Computed values

a (110)-oriented tetragonal Ag4CuIn surface (P4/mmm, no. 123) (d_slab = 4.2 Å) was studied in r²SCAN, where its average distance from each atom to its closest neighbor equals 2.694 Å, its slab thickness between the outermost nuclei equals 3.404 Å and its minimum interatomic distance equals 2.535 Å.

a (0001)-oriented hexagonal Mo3InS3 surface (P6_3/m, no. 176) (d_slab = 4.4 Å) was studied in r²SCAN, where its average distance from each atom to its closest neighbor equals 2.468 Å, its slab thickness between the outermost nuclei equals 2.288 Å and its minimum interatomic distance equals 2.411 Å.

Within r²SCAN, the (100) surface of Ti2TaNb8 (C2/m) (11.6 Å film) is found to have an average distance from each atom to its closest neighbor of 2.712 Å, a slab thickness between the outermost nuclei of 10.80 Å and a minimum interatomic distance of 2.622 Å.

The (110) surface of Pd7SnP2 (Fmmm) (4.0 Å film) was studied in r²SCAN, where its average distance from each atom to its closest neighbor equals 2.438 Å, its slab thickness between the outermost nuclei equals 2.499 Å and its minimum interatomic distance equals 2.322 Å.

Within r²SCAN, a (10-10)-oriented hexagonal YPtSn surface (P-62m, no. 189) (d_slab = 19.3 Å) is found to have an average distance from each atom to its closest neighbor of 2.839 Å, a slab thickness between the outermost nuclei of 17.82 Å and a minimum interatomic distance of 2.724 Å.

a (110)-oriented monoclinic Hf5C4N surface (C2/m, no. 12) (d_slab = 12.3 Å) was studied in r²SCAN, where its average distance from each atom to its closest neighbor equals 2.188 Å, its slab thickness between the outermost nuclei equals 11.40 Å and its minimum interatomic distance equals 2.029 Å.

A film with its surfaces parallel to the (001) planes of TaV5W6 (approximately 13 Å thick, {110} in cubic notation, with niobium replacing the outermost vanadium) was studied in GGA-PBEsol, where its average distance from each atom to its closest neighbor equals 2.647 Å, its thickness t measured between outermost atomic centres equals 11.18 Å and its substituent–host NN distance in the slab equals 2.658 Å.

a (110)-oriented orthorhombic RuCo4Ni3 surface (Pmm2, no. 25) (d_slab = 10.1 Å) was studied in GGA-PBEsol, where its average distance from each atom to its closest neighbor equals 2.421 Å, its slab thickness between the outermost nuclei equals 8.150 Å and its minimum interatomic distance equals 2.391 Å.